Calculated properties

B2GP-PLYP-D3(BJ)//ωB97X-D3(BJ) run on the gas-phase dissociative ionization e⁻ + Rh(thd)(CO)2 → Rh(CO)2⁺ + thd + 2 e⁻, thd: 2,2,6,6-tetramethyl-3,5-heptanedionato (remark: not checked against measurements; a ground state's spin is unsure) finished: thermodynamic energy threshold E_thr at 0 K = 12.43 eV
r²SCAN-D4//ωB97X-D3(BJ) run on gas-phase ion-pair formation e⁻ + OiPr → MeCHO⁺ + CH3⁻ + e⁻, parent molecule: isopropoxyl radical (remark: not checked against measurements) finished: thermodynamic energy threshold E_thr at 0 K = 10.26 eV
CCSD(T)//ωB97X-D3(BJ) run on electron-impact cracking of MnOBr2 gas to MnBr2⁺ + O + 2e⁻ (remark: not checked against measurements; some of this molecule's thresholds have a large triples correction; spin-contaminated) finished: thermodynamic energy threshold E_thr at 0 K = 12.81 eV
r²SCAN-D4//ωB97X-D3(BJ) run on ReH⁻ formation by electron attachment to gas-phase Re(O)H with loss of a neutral oxygen atom (remark: not checked against measurements; includes a large, rough spin-orbit shift; a ground state's spin is unsure) finished: thermodynamic energy threshold E_thr at 0 K = 6.00 eV